r2SCAN+rVV10 predicts that FrHTe [Amm2, no. 38] has a ΔH_f of -0.7 eV atom⁻¹.
r2SCAN meta-GGA predicts that GaPd6Hf [P4/mmm, no. 123] has a ΔH_f of -0.7 eV atom⁻¹.